DFT results

Calculations on Cd2ZnTe3 [Cc, #9] with r2SCAN+rVV10 yield a formation energy of -0.52 eV per atom.

Calculations on CaCdSn2As4 [I-4, #82] (temperature: 300) with Boltzmann equation in PET-MAD, on a structure that the potential relaxed and DFT didn't yield a share of the lattice thermal conductivity that is tunnelling between modes at 300 K by the Boltzmann equation in a learned potential of 8.15 %, a share of the heat-carrying phonons' scattering that is by four-phonon collisions at 300 K by the Boltzmann equation in a learned potential of 11.2 %, a free path beyond which half of the heat is carried at 300 K by the Boltzmann equation in a learned potential of 13.9 nm, a lattice thermal conductivity along a at 300 K by the Boltzmann equation in a learned potential of 1.59 W/(m K), a lattice thermal conductivity along b at 300 K by the Boltzmann equation in a learned potential of 1.59 W/(m K) and a lattice thermal conductivity along c at 300 K by the Boltzmann equation in a learned potential of 1.35 W/(m K).

Calculations on the BaNdGaO4(110) surface [I4mm, #107] with DFT (r2SCAN) yield a surface energy of 1.02 J/m².

Calculations on Ga8SiO14 [Pmc21, #26] with an independent-particle absorption spectrum (r2SCAN, shifted to HSE06's gap) yield a computed height of the onset of absorption above the band gap of 0.45 eV, a birefringence at 589 nm of 0.025 and a refractive index at 589 nm of 1.75.

With r2SCAN+U, we obtain for Mg30CoAlO32 [P4/mmm] (remark: the magnetic order is undecided) a largest atomic moment of 1.83 μB, a magnetisation of 0.04 T and a lead of parallel spins over the best other order of 0.0 meV per magnetic atom.

With Boltzmann equation in r2SCAN, with Se's mass set to 32.1, we obtain for ordered MgSe0.75S0.25 [R3m, #160] (temperature: 300, mass of: Se, mass: 32.1) a mean lattice thermal conductivity at 300 K by the Boltzmann equation in r2SCAN, with one element's mass changed of 24.87 W/(m K), a lattice thermal conductivity in its best direction at 300 K by the Boltzmann equation in r2SCAN, with one element's mass changed of 25.84 W/(m K), a lattice thermal conductivity in its worst direction at 300 K by the Boltzmann equation in r2SCAN, with one element's mass changed of 22.93 W/(m K), a ratio of the best direction's lattice thermal conductivity to the worst's at 300 K by the Boltzmann equation in r2SCAN, with one element's mass changed of 1.13, a mean lattice thermal conductivity with one isotope of each element at 300 K by the Boltzmann equation in r2SCAN, with one element's mass changed of 26.31 W/(m K) and a mean width of the phonons, as a share of their frequency, at 300 K by the Boltzmann equation in r2SCAN, with one element's mass changed of 0.76 %.

Calculations on AlSnBi [I4mm, #107] with r2SCAN+rVV10 yield a volume of 26.2 Å³ per atom.

Calculations on tetragonal thallium indium telluride with strained cells' stresses (r2SCAN+rVV10) yield a longitudinal modulus, as AMSET was given it of 48 GPa.

Calculations on Sr3ThSe7 [Imm2, #44] with strained cells' stresses (r2SCAN+rVV10) yield a longitudinal modulus, as AMSET was given it of 79 GPa.

Calculations on the Ca2Ni3Si5(021) surface [Ibam, #72] (treated as non-magnetic) with DFT (r2SCAN) yield a work function of 3.98 eV.

When NdMn2Si2 (I4/mmm) is measured, the saturation moment per atom is 1.03 μB (ThCr2Si2 type, powder, 4.2 K, at 20 kOe, Faraday method). Calculations on NdMn2Si2 [I4/mmm, #139] with DFT (r2SCAN) (remark: 4f moments left out) yield a net magnetic moment of 0.00 μB per atom.

With DFT (r2SCAN), we obtain for LaRuSi [P4/nmm] a phonon-limited resistivity at 300 K along the best direction of 44.02 μΩ cm.

In the lab, Fe (Im-3m) shows a shear modulus of 81.4 GPa (293 K) and a Young's modulus of 197 GPa (bcc). Calculations on α-elemental iron with DFT (r2SCAN) yield a shear modulus of 67 GPa and a Young's modulus of 177 GPa.

With phonons alone in r2SCAN, at 300 K, we obtain for Ti4Al2ON [P-3m1, #164] a mean free path of electrons at 300 K in r2SCAN, with any correction for spin-orbit coupling of 4.1 nm and a phonon-limited resistivity at 300 K of 46.36 μΩ cm.

With DFT (r2SCAN), we obtain for Sc4PdZn3 [Im-3m, #229] a shear modulus of 49 GPa and a Young's modulus of 124 GPa.

With hybrid DFT (HSE06), we obtain for Al2TeSe2 [Cc, #9] a computed least direct gap of 1.83 eV.